First-principles data

Task: estimate the v2-sregTM result for In4Ga2P5As in P3m1.
Answer: electron band mass 0.07 m0

Q: What does r2SCAN+rVV10 give for BaCa2F6 in Immm?
A: The electron band mass is 0.56 m0.

Q: What does SCAN+rVV10 give for AlSbSiSe in P3m1?
A: The electron band mass is 0.41 m0.

Task: estimate the WC result for half-Heusler TiCoAs in F-43m.
Answer: electron band mass 2.79 m0

Q: What does GGA-PBEsol give for LaZrBiO6 in P312?
A: The electron band mass is 0.58 m0.

Task: estimate the GGA-PBEsol result for In4SnO8 in C2/m.
Answer: electron band mass 0.21 m0

Task: estimate the MVS result for Ag3C3N3Te2S in Cm.
Answer: electron band mass 0.49 m0

Q: What does GGA-PBEsol give for Na2Sb2STe2Se in P1 (remark: doubtful: the gap is so narrow that the bands may be inverted)?
A: The electron band mass is 0.12 m0.

Q: What does GGA-PBEsol give for NbIrPb in F-43m?
A: The electron band mass is 0.24 m0.

Task: estimate the DFT-LDA result for Cd6TeS5 in Cm.
Answer: electron band mass 0.09 m0

Task: estimate the r²SCAN result for InGa3Al4As8 in R3m.
Answer: electron band mass 0.09 m0

Q: What does r²SCAN give for K2PtF6 (potassium hexafluoroplatinate) in Fm-3m?
A: The electron band mass is 1.83 m0.

Task: estimate the N12 result for Sn4HgPbS2Te4 in Cm.
Answer: electron band mass 0.34 m0

Q: What does r2SCAN+D3(BJ) give for Y2Na2S2TeSe in Amm2?
A: The electron band mass is 0.41 m0.

Q: What does GLLB-SC give for HfSiC2 in P63mc?
A: The electron band mass is 0.42 m0.

Q: What does DFT-LDA give for Na2BaSnO4 in I-42m?
A: The electron band mass is 0.37 m0.